compound, space group, theory, remark, ΔHf [eV/atom]
Sb2S2Te, R-3m, DFT (LDA), doubtful: it includes the strain energy of another functional's geometry, -0.18
Mo₂WRh₅, "Amm2, orthorhombic", MACE-MPA-0 (machine-learned potential), -, -0.21
SrAg₂GaS₄, "I-42m, tetragonal", WC, doubtful: it includes the strain energy of another functional's geometry, -0.82
In₂Ga₂AlSb₅, "Imm2, orthorhombic", hybrid DFT (HSE06), -, -0.24